DFT results

formula	space group	theory	relative energy vs. the Cm ordering with 71% heteroatomic pairs [meV atom⁻¹]
Cd3SSeTe	Cc, monoclinic	PBE+D3(BJ)	-0.600